At the PBEsol level, a neutral rhodium vacancy in Ti5Rh3 (P63/mcm) (32-atom supercell, Ti-rich conditions) shows a formation energy of 1.63 eV.
At the r2SCAN level, a neutral indium vacancy (site 1 of 4) in In4Al3P6As (P1) (relative to the pure elements, supercell of 28 atoms) shows a formation energy of 4.81 eV.
At the HSE06 level, a neutral interstitial carbon atom in Li3BaNb4O12 (Im-3) (relative to the pure elements, supercell of 40 atoms) (remark: doubtful: it includes the strain energy of another functional's geometry) shows a formation energy of 4.23 eV.
At the PBEsol level, a neutral indium vacancy (next to 2 As and 2 P) in ordered In0.375Ga0.625P0.625As0.375 (Pmm2) (relative to the pure elements, supercell of 32 atoms) shows a formation energy of 2.08 eV.